With r2SCAN+rVV10 with HSE06 band edges, we obtain for cubic AcH2 (110)/orthorhombic MgTe2O5 (001) (remark: this method failed a lab check: a barrier's change between two metals on one substrate) an electron injection barrier of 1.59 eV and a hole injection barrier of 1.68 eV.
Calculations on fcc Th (110)/tetragonal LaCuOSe (100) with r2SCAN+rVV10 with HSE06 band edges (remark: this method failed a lab check: a barrier's change between two metals on one substrate) yield an electron injection barrier of 1.05 eV and a hole injection barrier of 1.58 eV.